First-principles data

cubic silicon (space group Fd-3m), platinum interstitial at the Lomer edge dislocation, Burgers vector 1/2⟨110⟩, line along ⟨110⟩, glide plane (001), core structure: 5/7 ring, one defect per 15.4 Å of line; r2SCAN (remark: the crystal between the cell's cores is strongly sheared); nearest-neighbour distance of Pt in the bulk, charge state 0 2.40 Å; Löwdin partial charge of Pt in the bulk for the 0 charge state 0.32 e; defect-induced volume change upon relaxation in the bulk, charge 0 14.0 Å³